First-principles data

the aqueous oxidation of the Si-H bond of Si(SiH3)(PH2)(OH)-H (a cluster model of silicon with phosphorus) by H2O2 (3 further explicit waters, etchant at 1 mol/L, multistep oxidation) was studied in PBE0-D3(BJ)/SMD//B3LYP-D4 (remark: this method missed its lab check; the change with temperature is unreliable), where its log₁₀(k_TST/s⁻¹) per bond (80 °C, [etchant] = 1 M) equals -3.4.

Ga- and F-doped o-ZrO2 (Pca2₁), Ga on 3.12% of cation sites and F on 1.56% of anion sites (stress-free, one quasi-random Zr31GaO63F cell, uniform polarization reversal through the tetragonal structure) was studied in r²SCAN+rVV10, where its volume per cation site at the transition state equals 33.99 Å3 and its calculated bandgap energy (at the transition state) equals 4.60 eV.

Within r²SCAN+rVV10, one Ca atom on free-standing pristine monolayer GaSe (remark: this method missed its lab check) is found to have a binding strength at the deepest site, measured from the isolated atom (positive if bound) of 1.80 eV, an ETS − E_free atom for penetration through the sheet of -0.35 eV, a formation energy at the most stable site, referenced to bulk Ca of 0.44 eV and an energy relative to bulk Ca at the transition state for passing through of 1.89 eV.

An ordered monolayer of the carboxylic acid C3H6O2 (R-COOH → RCOO* + ½ H2, R = ethyl) on bare Co(0001) surface (3.81 molecules per nm², 1 per cell) was studied in rev-vdW-DF2 (remark: this kind of calculation missed its lab check), where its SAM thickness (uncoated surface's top atom to molecules' top atom, H atoms excluded) equals 4.3 angstrom.

acetic acid adsorbed on Si(100)-(2×1), with one OH and one H on each dimer, and every OH on the same side of the row (coverage 0.85 per nm², intact) was studied in ωB97M-V//r²SCAN+rVV10 (remark: not checked against measurements; at best metastable, as a reacted form is lower in r2SCAN+rVV10), where its adsorption energy (negative if bound) equals -0.77 eV.

Within transition-state theory on rev-vdW-DF2//r²SCAN+rVV10, the reaction PhSH → S* + C6H5* + H* (in which further bonds part too; PhSH = benzenethiol) on clean Ru(0001) surface (1.01 nm² cell, gas at 10 Pa) (remark: this method missed its lab check on sticking probabilities; other bonds change too; with estimated vibrations) is found to have a log10 of the net turnover frequency in s⁻¹ at 150 °C, neglecting competing reactions of 4.4, a log10 of the net turnover frequency in s⁻¹ at 250 °C, neglecting competing reactions of 4.3, a log10 of the net turnover frequency in s⁻¹ at 350 °C, neglecting competing reactions of 4.3 and a log10 of the net turnover frequency in s⁻¹ at 450 °C, neglecting competing reactions of 4.3.

gaseous InPhCl2 (name: dichloro(phenyl)indium) was studied in B2GP-PLYP-D3(BJ)//ωB97X-D3(BJ) (remark: not checked against measurements), where its IP_vert equals 9.72 eV, its adiabatic IP equals 9.38 eV, its vertical electron affinity (VEA) equals 0.36 eV, its adiabatic electron affinity (AEA) equals 1.71 eV and its vertical electron detachment energy of the anion equals 2.74 eV.

Within r²SCAN+rVV10//rev-vdW-DF2, adsorbed cyclo[CH2CH2CH2CHCH] on the Al-terminated Al3Ti(110) surface (remark: the same calculation in rev-vdW-DF2 missed its lab check) is found to have an adsorption energy E_ads (negative = bound) of -0.56 eV and a ΔEf [CH4(g)/H2(g) reference] of 4.87 eV.

the gas-phase dissociation AsCl2Br → AsClBr + Cl was studied in PBE0-D3(BJ)//ωB97X-D3(BJ) (remark: not checked against measurements), where its bond dissociation energy (BDE) at 0 K equals 3.13 eV.

Within r²SCAN+rVV10, the monoclinic P21/c phase of ZrO2 with 6.25 cat.% Y, a compensating O-vacancy site fraction of 1.56% and an uncompensated one of 3.12% (stress-free, one quasi-random Zr30Y2O61 cell) (remark: not checked against measurements) is found to have a smallest pseudocubic lattice constant of 5.165 angstrom, an intermediate pseudocubic lattice parameter of 5.224 angstrom and a longest pseudocubic lattice parameter of 5.310 angstrom.

zinc blende GaN co-doped with 33.3% Mg and 16.7% Nb on the cation sites (stress-free, one quasi-random Ga24Mg16Nb8N48 cell) was studied in r²SCAN+rVV10 (remark: not checked against measurements), where its cell parameter a equals 4.618 angstrom.

Ti(NH2)F4* → TiF4* + NH2* on N/Ti-terminated TiN(100) was studied in r²SCAN+rVV10//rev-vdW-DF2 (remark: this method puts whole depositions too far uphill), where its reaction energy for separately adsorbed reactants and products equals 0.53 eV.

Within scalar-relativistic r²SCAN, an isolated system of one neutral silver atom and one neutral cesium atom (lowest electronic state found, classical scattering by the repulsive part of the potential, Ag striking Cs at rest, by laboratory energy) (remark: not checked against measurements) is found to have a Sn(E = 181 eV) of 490 eV Å², a Sn(E = 543 eV) of 963 eV Å², a Sn(E = 1812 eV) of 1840 eV Å² and a Sn(E = 5435 eV) of 2980 eV Å².

Iridium replacing aluminum (Ir_Al) in α-Al2O3 in R-3c was studied in HSE (remark: this charge state isn't settled), where its shortest Ir–O bond length, q = 0 equals 2.02 angstrom, its Ir off-site displacement, q = 0 equals 0.08 angstrom, its shortest Ir–O bond length, q = -1 equals 2.03 angstrom, its Ir off-site displacement, q = -1 equals 0.04 angstrom, its shortest Ir–O bond length, q = -4 equals 1.94 angstrom and its Ir off-site displacement, q = -4 equals 0.99 angstrom.

An O atom (bonded to 3 In and 1 Zn; 3.70 Å from the defect) at interstitial H (charge -1; as H on metal; nearest metals Ga at 1.6 Å, In at 2.5 Å, In at 2.7 Å, Ga at 3.2 Å and Ga at 3.3 Å) in amorphous 3:2:1 indium-gallium-zinc oxide was studied in r²SCAN (remark: such values missed their lab check; a learned potential made the glass; usually not the lowest form at this charge; includes a lasting rearrangement of the glass), where its oxygen-17 quadrupolar coupling C_Q equals 1.75 MHz and its quadrupolar asymmetry parameter ηQ equals 0.64.

a single F-for-O substitution in an amorphous oxide with cation composition In:Ga:Zn = 1:1:2 (at an O site originally bonded to Zn at 1.98 Å, In at 2.11 Å, Zn at 2.13 Å, In at 2.21 Å) was studied in HSE06 (relaxed in HSE06) (remark: a learned potential made the glass; not checked against measurements; one site in one model), where its (+/-) transition level below the conduction band equals -1.01 eV.

Within scalar-relativistic r²SCAN, an isolated system of one neutral manganese atom and one neutral tellurium atom (lowest electronic state found, positive if the Te end is positive) is found to have a dipole moment μ at an interatomic distance of 2.2 Å of -4.64 D.

Si substituting for Ni at the coincidence interface of Si-terminated NiSi2(111) with Ti-terminated TiN(111) (one antisite atom per 0.88 nm², matched at 7:12 surface cells, rotated by 10.9°, TiN strained by -2.8% and -2.8%) was studied in GGA-PBEsol (remark: the same calculation in r2SCAN missed its lab check; an idealized interface, with no sites tried inside the TiN; the conductor would break within itself first), where its Rice–Wang ΔW_sep per antisite atom (TiN fracture surface, < 0 embrittling) equals 0.14 eV.

Within rev-vdW-DF2//r²SCAN+rVV10, acetic acid adsorbed on bare monoclinic HfO2(-111) (coverage 0.76 per nm², intact) (remark: at best metastable, as a reacted form is lower in r2SCAN+rVV10) is found to have an adsorption energy (negative if bound) of -1.38 eV.

N on O's site in amorphous In-Ga-Zn oxide (In:Ga:Zn = 2:1:1) (at an O site originally bonded to Ga at 1.84 Å, Zn at 1.86 Å, In at 2.14 Å) was studied in DD-PBE0 (remark: a learned potential made the glass; not checked against measurements, and a related check on crystals missed; one site in one model), where its ΔE for filling V_O with ½N2 (q = 0 → -1, EF = E_CBM, negative if favorable) equals -0.06 eV and its ΔE for filling V_O with ½N2 (q = +2 → -1, EF = E_CBM, negative if favorable) equals -0.31 eV.

GaN (10-10) in P6_3mc (wurtzite structure, 19.3 Å slab, relaxed in the 1×1 cell, cut between atomic planes 1.84 Å apart, with Ga and N outermost on both sides) was studied in r²SCAN (remark: may be a surface state), where its ionization energy from the highest occupied level equals 5.87 eV.

Within harmonic transition-state theory on optB88-vdW//rev-vdW-DF2, the reaction CH2CCHC* → CHCCHC* + H* on Al-terminated θ-CuAl2(001) (remark: the same calculation in rev-vdW-DF2 missed its lab check on barriers; the surface itself rearranges) is found to have a log10 k_fwd (s⁻¹) at 200 °C of 1.3, a log10 k_fwd (s⁻¹) at 300 °C of 3.4, a log10 k_fwd (s⁻¹) at 400 °C of 4.9 and a log10 kb (s⁻¹ per site, unit coverages) at 300 °C of 8.6.

the reaction Al(CH3)3I* + MoO2I* → Al(CH3)2I* + MoO2(CH3)I* on Mo(321) was studied in optB88-vdW//rev-vdW-DF2 (remark: this method puts whole depositions too far uphill), where its reaction energy for separately adsorbed reactants and products equals -1.16 eV.

Ge substituting for one W atom at a depth of 4.4 Å in W(110) was studied in rev-vdW-DF2 (remark: this method missed its lab check on pure metals), where its energy to replace one tungsten atom with germanium using the elemental solids as reservoirs equals 1.13 eV.

the N-for-O substitution in amorphous In-Zn oxide with 1 In to every 1 Zn (at an O site originally bonded to Zn at 1.87 Å, Zn at 1.95 Å, In at 2.03 Å) was studied in HSE (remark: a learned potential made the glass; not checked against measurements, and a related check on crystals missed; one site in one model), where its ΔE for filling V_O with ½N2 (q = 0 → -1, EF = E_CBM, negative if favorable) equals 1.62 eV and its ΔE for filling V_O with ½N2 (q = +2 → -1, EF = E_CBM, negative if favorable) equals 1.44 eV.

Within LC-ωPBE-D3(BJ)/SMD//B3LYP-D4 with no outer waters, the reaction of [Zn(H2O)6]²⁺ with CO3²⁻ in water to give [Zn(HCO3)(OH)(H2O)3] and 2 H2O (ligand, in any protonation state: carbonate) (remark: the same calculation in ωB97M-V/SMD missed its lab check; the method's mean absolute error on like measurements is 8.8 log units) is found to have a log K for binding at 25 °C of 15.5.

Within PBEsol on r²SCAN geometries, Mo on W's site at the stacking fault on (110) in WSi2 in I4/mmm (with a shift of 1/4[1-11]) (remark: not checked against measurements) is found to have a segregation energy at the site closest to the fault plane (negative = bound) of -0.065 eV.

Within rev-vdW-DF2, Al(CH3CH(CH2)CH3)3* + TiI4* → Al(CH3CH(CH2)CH3)3I* + TiI3* on the Al-terminated γ-TiAl(110) surface (remark: this method missed its lab check; an adsorbed state has a lower form, perhaps behind a barrier; the program warned about an electronic state; close to its periodic image, so may depend on the cell's size; a lower minimum lies just before the saddle; only an estimate, as no saddle converged; the top lies below the separated reactants or products) is found to have a barrier height from the separately adsorbed reactants of -0.79 eV.

Within DD-RSH-CAM, a nitrogen interstitial defect (N_i) in cubic BP (remark: a lower state may be missing; this method missed its lab check) is found to have a (+/-) transition level above the valence band of 1.15 eV and a (+/-) transition level below the conduction band of 0.80 eV.

Within ωB97M(2)//PBE0-D3(BJ), the gas-phase reaction Ge(CF3)4 → Ge(CF3)3 + CF3 is found to have a bond dissociation energy at 298 K (as an enthalpy) of 310.8 kJ mol⁻¹.

Within r²SCAN, an In atom (bonded to 6 O; 3.51 Å from the defect) at an O vacancy (charge 0; the missing O was bonded to 1 In and 2 Ga; nearest metals In at 1.4 Å, Ga at 2.0 Å, Ga at 2.5 Å, Zn at 3.5 Å and Ga at 3.5 Å) in amorphous 2:3:1 indium-gallium-zinc oxide (remark: not checked against measurements; a learned potential made the glass; with the core hole its sign may differ) is found to have an In 1s binding energy shift in the initial-state approximation, relative to the In mean in the pristine film of -0.18 eV and an initial-state chemical shift of the In 1s XPS binding energy from the same atom's defect-free value of -0.12 eV.

Within r²SCAN, a Ga atom (bonded to 4 O; 3.48 Å from the defect) at an O vacancy holding one H (charge +1; as H on metal; the missing O was bonded to 1 In and 3 Ga; nearest metals Ga at 2.0 Å, Ga at 2.3 Å, Ga at 2.4 Å, In at 2.5 Å and Ga at 3.7 Å) in glassy InGaZnO4 (remark: not checked against measurements; a learned potential made the glass; without the cell's charged background, about 0.2 eV higher per unit of positive charge; with the core hole its sign may differ) is found to have a Ga 1s binding energy shift in the initial-state approximation, relative to the Ga mean in the pristine film of 0.17 eV and an initial-state chemical shift of the Ga 1s XPS binding energy from the same atom's defect-free value of 0.00 eV.